DFT results

| Formula | Space group | Theory | Magnetization M [Bohr magnetons per atom] |
|---|---|---|---|
| trigonal HfCoCuAl | #156 | r²SCAN | 0.26 |
| tetragonal CrNbN | #129 | GGA-PBE | 0.00 |
| orthorhombic RbCuBr3 | #60 | r²SCAN | 0.00 |
| Ta3Os | P4/mmm | r²SCAN | 0.00 |